At the r²SCAN+rVV10 level, wurtzite AlN with Y on 25% of the cation sites, with the dopants confined to every second basal plane (stress-free, Al36Y12N48 cell, uniform polarization reversal through the layered hexagonal structure) shows a volume per cation site (at the transition state) of 23.54 Å³, a c/a ratio (at the transition state) of 1.203 and a computed band gap (at the transition state) of 2.12 eV.

According to r²SCAN+rVV10, polar orthorhombic HfO2 (space group 29) with cation-site La at 6.25% and compensating O vacancies on 1.56% of the O sublattice ((001) thin film, in-plane biaxial strain -1%, one Hf30La2O63 quasirandom supercell, homogeneous ferroelectric switching along the Pbcm path in which O²⁻ penetrates the cation planes) has a volume per cation site (at the transition state) of 32.91 Å³ and a computed band gap (at the transition state) of 3.94 eV.

According to r²SCAN+rVV10, wurtzite-type AlN with calcium substituted on 8.33% and hafnium on 8.33% of the cation sites ((0001) epitaxial film, biaxial strain of -3%, alloy modelled by one Al40Ca4Hf4N48 SQS, spatially uniform P reversal passing through hexagonal BN-like layers) has a volume per cation site (at the transition state) of 20.56 Å³, a c/a ratio (at the transition state) of 1.583 and a computed band gap (at the transition state) of 2.87 eV.

At the r²SCAN+rVV10 level, (Si, C)-codoped AlN in the layered hexagonal structure (buckling fixed at zero, 8.33% cation and 8.33% anion substitution, respectively) (relaxed lattice parameters and positions (zero stress), one Al44Si4C4N44 SQS, no configurational averaging) shows a volume per cation site of 19.45 Å³ and a c/a ratio of 1.276.